compound, symmetry, method, result
Ba4Sn2F, I4/mmm, DFT-r2SCAN, unscreened plasma energy of free electrons 2.09 eV; least unscreened plasma energy over polarisations 1.61 eV; lowest plasmon 0.99 eV; width of clear window above plasmon 0.00 eV; sunlight absorbed by an opaque piece 63 %; daylight through a 10 nm film 46 %
YCu4In8, I4/mmm, DFT-r2SCAN, plasma frequency 5.06 eV; rms Fermi velocity 7.96 ×10⁵ m/s; resistivity times mean free path 16.0 ×10⁻¹⁶ Ω m²; lowest plasma frequency 5.03 eV; highest plasma frequency 5.07 eV; resistivity times mean free path along best axis 15.8 ×10⁻¹⁶ Ω m²
NiNb3Se6, P6_322, DFT-r2SCAN, elastic constant (C11) 174 GPa; elastic constant (C12) 50.2 GPa; elastic constant (C13) 34.5 GPa; elastic constant (C33) 111 GPa; elastic constant (C44) 48.0 GPa
Nb14RuIr, Cmmm, DFT-r2SCAN, plasma frequency 5.94 eV; rms Fermi velocity 5.35 ×10⁵ m/s; resistivity times mean free path 8.05 ×10⁻¹⁶ Ω m²; lowest plasma frequency 5.04 eV; highest plasma frequency 6.98 eV; resistivity times mean free path along best axis 5.98 ×10⁻¹⁶ Ω m²